- MoCp(CO)(NO) adsorbed on Mo(111): rev-vdW-DF2 nearest-neighbour distance from adsorbate Mo to surface Mo 2.64 Å, shortest C-Mo distance (adsorbate C, surface Mo) 2.21 Å, shortest O-Mo distance (adsorbate O, surface Mo) 2.03 Å, shortest N-Mo distance (adsorbate N, surface Mo) 2.11 Å, d_max(Mo-C) within the adsorbate 2.38 Å, maximum C-C bond length within the adsorbate 1.44 Å